Computed values

* reconstructed OH-terminated amorphous Al$_2$O$_3$ surface with 7.2 HCl/nm² added, recoil ejection of HCl from the surface, kick along the outward normal to the group HCl as a whole, which has no covalent bonds to the surface and whose Cl is outermost, 1.11 nm² cell at 0 K: r2SCAN molecular dynamics (remark: not checked against measurements; a learned potential made the glass) outward E$_{kin}$ of HCl after escape (estimate for 0.4866 eV recoil) 0.18 eV, outward E$_{kin}$ of HCl after escape (estimate for 0.811 eV recoil) 0.50 eV